First-principles data

The (110) surface of GdAu2In (space group Fm-3m) (4.9 Å film) was studied in r2SCAN (remark: doubtful), where its spin polarisation of the electronic states near the Fermi level equals -4.31 %.
Within MACE-MPA-0 (machine-learned potential), a (10-10) slab of hexagonal Mn2Ge (space group P-62m) (11.1 Å film) is found to have a surface formation energy of 1.60 J/m^2.
tetragonal K4Sr3CdBi4 (space group I-42m) was studied in PET-OMAD-S (machine-learned potential), where its Voigt–Reuss–Hill shear modulus equals 6.45 GPa, its isotropic Young's modulus in the Voigt–Reuss–Hill (VRH) scheme equals 16.74 GPa, its frequency of the highest optical mode at Γ in the computed cell equals 146.6 1/cm, its excess enthalpy over a mechanical mixture of P4/nmm KSrBi and P4/nmm KCdBi equals 1.546 meV atom⁻¹, its isotropic Poisson ratio (VRH) equals 0.296 and its speed of sound (longitudinal, polycrystalline) equals 2.218 km s⁻¹.
Within Stillinger-Weber (force field), a (110) slab of orthorhombic Zn2CdS3 (space group Cmc2_1) (5.8 Å film) is found to have a surface formation energy of 1.06 J/m^2.
A (10-10) slab of hexagonal Ti2FeAl3 (space group P6_3/mmc) (8.7 Å film) was studied in r2SCAN, where its magnetic moment equals 0.55 μ_B/atom.
Mg2Cd2HgTe5 (space group Imm2) was studied in PBEsol, where its calculated E_gap equals 0.97 eV.
orthorhombic Eu2Se3S (space group Imm2) was studied in SOGGA, where its density of states within about 0.4 eV of the Fermi energy equals 1.651 states/eV per atom, its spin polarisation of the electronic states near the Fermi level equals 87.52 % and its largest local spin magnetic moment μ_spin equals 6.277 μ_B.
Within LDA, a neutral Sn vacancy in Mg5Sn2 (space group C2/c) (28-atom cell) is found to have a density of states within about 0.4 eV of the Fermi energy of 0.358 states/eV per atom.
Within HSE06, a (100) slab of tetragonal Pt5Au4 (space group I4/mmm) (8.5 Å film) (remark: doubtful: it includes the strain energy of another functional's geometry) is found to have a surface formation energy of 1.71 J/m^2.
Within HSE06, a H-on-O substitution in cubic Gd2O3 (space group Ia-3) (1 in 24) is found to have an energy of substitution of 5.78 eV.
Within r2SCAN, a (010) slab of orthorhombic Nb2IrPdSi2 (space group Pmc2_1) (14.6 Å film) is found to have a mean distance to the closest neighbouring atom of 2.491 Å, a slab thickness between the outermost nuclei of 13.19 Å and a minimum interatomic distance of 2.375 Å.
Ni substituting for N in PtN2 (space group Pa-3) (1 in 16) was studied in rMS-RPBEl (remark: doubtful: it includes the strain energy of another functional's geometry), where its energy of substitution equals 3.37 eV.
Within r2SCAN, a Cd-on-Ga substitution (site 2 of 5) in orthorhombic Ba2CuGa7 (space group Cmm2) (1 in 21) is found to have an a of 6.337 Å, a b-axis length of 6.360 Å, a lattice parameter c of 10.94 Å, a doped-site bond distance d_avg, averaged over the 5 nearest neighbours of 2.802 Å and a relative change in volume per atom of 1.014 %.
Within PBEsol, an Au-on-Cu substitution in cubic IrCoCuSi (space group F-43m) (1 in 8) is found to have a density of states within about 0.4 eV of the Fermi energy of 0.741 states/eV per atom.
A (101) slab of tetragonal TiNi8 (space group I4/mmm) (12.7 Å film) was studied in SevenNet-0 (machine-learned potential), where its surface formation energy equals 2.12 J/m^2.
A (110) slab of monoclinic Zr8N3O2 (space group C2/m) (11.0 Å film) was studied in WC (remark: doubtful: it includes the strain energy of another functional's geometry), where its surface formation energy equals 2.10 J/m^2.
A neutral vacant Ru site (next to 8 Al, 1 Ni and 5 Ru) in tetragonal Ru2NiCuAl2 (space group P4mm) (24-atom cell) was studied in BEEF-vdW, where its density of states within about 0.4 eV of the Fermi energy equals 0.855 states/eV per atom.
Si substituting for W in wolframite-type MgWO4 (space group P2/c) (1 in 4) was studied in mBEEF, where its net spin magnetic moment per cell equals 2 μ_B and its largest local spin magnetic moment μ_spin equals 0.645 μ_B.
A Ba-on-La substitution in tetragonal LaNiO2 (space group P4/mmm) (1 in 8) was studied in PBEsol (remark: doubtful), where its net spin magnetic moment per cell equals 1.816 μ_B and its largest local spin magnetic moment μ_spin equals 0.203 μ_B.
Within r2SCAN, cubic Ta3Rh (space group Pm-3n) is found to have a V/N of 17.0 Å3/atom.
Within PBEsol, a neutral Se vacancy (next to 6 Sn) in InSn3Se4 (space group P4/mmm) (32-atom cell, from the pure elements) is found to have a formation energy E_f of 1.96 eV.
A Ga-on-Mg substitution (site 2 of 2) in tetragonal Mg2SnSiAs4 (space group I-4) (1 in 10) was studied in AM05 (remark: doubtful: it includes the strain energy of another functional's geometry), where its energy of substitution equals 1.30 eV.
Within PBEsol, spinel MgTi2O4 is found to have a density of states within about 0.4 eV of the Fermi energy of 0.573 states/eV per atom.
A (100) slab of tetragonal SrCu2As2 (space group P4/nmm) (10.6 Å film) was studied in LDA (remark: doubtful: it includes the strain energy of another functional's geometry), where its surface formation energy equals 0.95 J/m^2.